Simulation summary

PBEsol on HSE06 geometries gives a complex of a Nb atom occupying a Hf lattice site and a Sn atom occupying a Hf lattice site in monoclinic HfO2 (charge -2, spin 1/2, about C1 symmetry, nucleus: Hf with 7 O at 2.05 to 2.23 Å, 3.39 Å from the atom with the most spin) (remark: hardly checked against measurements for such a metal; the isotropic part lacks core polarization) a ¹⁷⁷Hf Fermi contact hyperfine interaction of 19.4 MHz and a ¹⁷⁷Hf anisotropic hyperfine parameter b (A∥ = a + 2b) of 0.37 MHz.